DFT results

When tetragonal SnGa$_{3}$Pd$_{4}$Ca$_{2}$ (P$\bar{4}$m2) is calculated with r2SCAN, the ρ × λ (worst axis) is 24.1 ×10⁻¹⁶ Ω m².

We ran HSE06 on monoclinic Zn$_{2}$CdO$_{3}$ (Cc) and found that its calculated minimum direct energy gap is 1.72 eV and its calculated band gap with SOC is 1.70 eV.

We ran r2SCAN+rVV10 on monoclinic C$_{5}$HBrClN$_{3}$S (P2$_{1}$/c) and found that its E_above_hull is 279 meV/atom, its cohesive energy (E$_{coh}$) is 4.95 eV per atom and its density is 2.32 g/cc.

When monoclinic AlSc$_{6}$P$_{2}$Se$_{3}$ (C2/m) is calculated with r2SCAN, the Sc 3d contribution to N(E$_{F}$) in states per eV per Sc atom is 0.48, the Al 3p contribution to N(E$_{F}$) in states per eV per Al atom is 0.37, the P 3p contribution to N(E$_{F}$) in states per eV per P atom is 0.049 and the Se 4p contribution to N(E$_{F}$) in states per eV per Se atom is 0.066.

When Sr2PdZn3Ga4 (P-4m2) is calculated with r2SCAN, the ρ × λ (worst axis) is 26.6 ×10⁻¹⁶ Ω m².

When aubertite (CuAl(SO$_{4}$)$_{2}$Cl·14H$_{2}$O) is calculated with r2SCAN+rVV10, the shortest H–O distance is 0.97 Å, the shortest S–O distance is 1.48 Å, the shortest Al–O distance is 1.87 Å, the shortest Cu–O distance is 1.93 Å and the shortest H–Cl distance is 2.05 Å.

When monoclinic AlPSe$_{4}$ (C2/c) is calculated with r2SCAN+rVV10, the Al 3p PDOS per atom integrated over occupied states is 1.6, the P 3p PDOS per atom integrated over occupied states is 2.9, the Se 4p PDOS per atom integrated over occupied states is 4.4 and the mean energy of the filled selenium 4p states measured from the valence band edge is -2.33 eV.

We ran r2SCAN+rVV10 on tetragonal Y$_{4}$Te$_{7}$ (P$\bar{4}$2m) and found that its electric field gradient V$_{zz}$ at Y is 2.67 ×10²¹ V/m² and its quadrupole asymmetry parameter for yttrium is 0.30.

When tetragonal Bi$_{8}$Cu$_{3}$La$_{4}$ (P$\bar{4}$m2) is calculated with r2SCAN+rVV10, the g(E$_{F}$) is 0.37 per eV per atom.

When tetragonal Zn$_{2}$Au$_{4}$Mg (I4/mmm) is calculated with r2SCAN, the average Bader volume of Mg is 5.6 Å3, the average Bader volume of Au is 23.7 Å3 and the average Bader volume of Zn is 11.5 Å3.

When hexagonal PtPdMg$_{4}$Si$_{2}$ (P$\bar{6}$m2) is calculated with r2SCAN, the interband contribution to ε$_{2}$ at 3 eV is 13 and the interband contribution to ε$_{2}$ at 5 eV is 7.3.

We ran r2SCAN+rVV10 on CsLaCdSe3 (Cmcm) and found that its volume per atom is 33.4 Å3/atom.